Calculated properties

Compound & Symmetry & Case & Theory & Remark & Surface energy [J/m²] \\
\hline
cubic Hg$_{4}$SeS$_{3}$ & No. 215 & (210) surface plane & DFT-r2SCAN & - & 0.27 \\
tau1-Fe$_{3}$Al$_{3}$Si$_{2}$ & - & (11$\bar{1}$) surface plane & DFT-r2SCAN & - & 1.80 \\
orthorhombic Ba$_{2}$ZnSe$_{3}$ & No. 62 & (110) surface plane & r²SCAN+rVV10 & - & 0.63 \\
tetragonal LaGa$_{6}$ & No. 125 & (100) surface plane & DFT-r2SCAN & - & 0.75 \\
tetragonal Ba$_{4}$As$_{2}$Te & No. 122 & (310) surface plane & DFT-r2SCAN & - & 0.57 \\
monoclinic Cd$_{8}$Sb$_{2}$Te$_{5}$ & No. 15 & (110) surface plane & r²SCAN+rVV10 & perhaps lowered by a distortion & 0.42 \\
orthorhombic Be$_{2}$GaGeSiN$_{5}$ & No. 20 & (150) surface plane & DFT-r2SCAN & - & 2.47 \\
tetragonal AuCs$_{2}$N$_{3}$(102) surface & P4/mbm & - & r²SCAN+rVV10 & - & 0.28 \\
orthorhombic BaAg$_{2}$SiO$_{4}$ & No. 23 & (010) surface plane & DFT-r2SCAN & - & 0.58 \\
orthorhombic Ta$_{2}$NbCo$_{3}$Si$_{3}$ & No. 38 & (102) surface plane & DFT-r2SCAN & - & 2.39 \\
A15 Zr$_{3}$Sn & - & (321) surface plane & DFT-r2SCAN & - & 1.63 \\
orthorhombic BaTa$_{2}$O$_{6}$ (barium metatantalate) & No. 55 & (120) surface plane & DFT-r2SCAN & - & 0.98 \\
Heusler LiPd$_{2}$Si & - & (331) surface plane & DFT-r2SCAN & - & 1.09 \\
W3GaSi5 & C2 & (20-1) surface & DFT-r2SCAN & - & 2.07 \\
triclinic Ag$_{24}$OS$_{7}$Br$_{8}$ & No. 2 & (010) surface plane & DFT-r2SCAN & perhaps lowered by a distortion & 0.17 \\
T′-phase lanthanum cuprate & - & (103) surface plane & r²SCAN+U+rVV10 & may be polar & 1.28 \\
rhombohedral SrTa$_{2}$Sb$_{2}$O$_{9}$ & No. 155 & (0001) surface plane & DFT-r2SCAN & - & 0.03 \\
orthorhombic germanium monosulfide & - & (100) surface plane & DFT-r2SCAN & - & 0.11 \\
Zr3AlSi5 & Cmcm & (130) surface & DFT-r2SCAN & - & 1.79 \\
Ba4Sr4Ca4H5F19 & P-42m & (111) surface & DFT-r2SCAN & - & 0.46 \\
orthorhombic V$_{2}$TeO$_{7}$ & No. 19 & (100) surface plane & DFT-r2SCAN & - & 0.25 \\
orthorhombic MgV$_{4}$O$_{8}$ & No. 44 & (110) surface plane & DFT-r2SCAN & - & 0.80 \\
monoclinic CuNb$_{3}$O$_{8}$ & No. 11 & (001) surface plane & r²SCAN+U+rVV10 & - & 0.10 \\
rhombohedral TiTa$_{4}$Re$_{4}$Os & No. 166 & (11$\bar{2}$3) surface plane & DFT-r2SCAN & - & 3.68 \\